PBE+U gives thortveitite (Sc2Si2O7) a calculated minimum direct energy gap of 4.615 eV. HSE predicts that calcium zinc oxide (CaZnO2) in No. 156 (-3% biaxial strain in the (11-20) plane) has a calculated minimum direct energy gap of 3.281 eV. GGA-PBEsol predicts that a two-dimensional structure of GeSe has a calculated minimum direct energy gap of 0.858 eV. r²SCAN predicts that Ti2N2Se in No. 36 has a calculated minimum direct energy gap of 1.185 eV.